First-principles data

* BN (space group F-43m), (110) surface, 7.6 Å film: DFT-PBEsol ionization potential 6.62 eV
* ordered InBr₀.₅I₀.₅ (110) surface (space group Amm2), 9.8 Å thick film: DFT-HSE06 ionization potential 5.07 eV
* Bi2Te2Se (space group R3m), sheet, 2 layers: DFT (LDA) (remark: doubtful) ionization potential 5.76 eV
* BaTiNi2Sb2 (space group R3m), (11-20) surface, 6.4 Å film: DFT-PBEsol ionization potential 3.63 eV
* Sb₂Se₃ (antimony selenide), 2D form: DFT-PBEsol ionization potential 5.64 eV
* Li3PS4 (space group I-42m), (100) surface, 5.6 Å film: DFT (LDA) ionization potential 5.60 eV
* ZrTiN₂Cl₂ (space group P2/m), 2D form, 1-layer-thick film: DFT-r2SCAN ionization potential 6.99 eV
* SnO₂ (tin dioxide) (space group I4/m), (100) face, 16.2 Å thick film: DFT-PBE ionization potential 7.13 eV [experimental value: SnO2 (P42/mnm): ionisation energy 8.6 eV]
* Ga2TeSe (space group P-3m1), sheet, 3 layers: PBEsol+D3 (remark: doubtful) ionization potential 4.81 eV
* Si (silicon), (001) face, H-terminated 9.5 Å slab: DFT-HSE06 ionization potential 5.52 eV
* CuInTe₂ (copper indium telluride) (space group I4̄2d), (110) face, 8.7 Å thick film: DFT-PBEsol ionization potential 4.73 eV
* low cristobalite (silica), (001) face, 6.8 Å thick film: DFT-PBE ionization potential 7.88 eV [experimental value: SiO2 (amorphous): ionisation energy 9.4 eV]